Computed values

formula	symmetry	system	functional	mean lattice thermal conductivity in grains of 1000 nm at 300 K by the Boltzmann equation in a learned potential [W/(m K)]
orthorhombic magnesium silicon nitride	Pna2_1, orthorhombic	temperature: 300, grain: 1000	Boltzmann equation in PET-MAD, on a structure that the potential relaxed and DFT didn't	39.69